Task: estimate the SevenNet-l3i5 (machine-learned potential) result for the tantalum oxide Ta₂O₅ in Cmmm, No. 65 (+2.4% [010] uniaxial strain, lateral dimensions fixed).
Answer: energy relative to the unstrained cell 8.791 meV/atom and uniaxial stress, positive in tension 8.007 GPa

Q: What does GGA-PBEsol give for K3ClI2 in P-3m1 (+2.4% biaxial strain in the (11-20) plane, other dimensions held)?
A: The energy relative to the unstrained cell is 4.072 meV/atom and the mean in-plane stress, positive in tension is 0.665 GPa.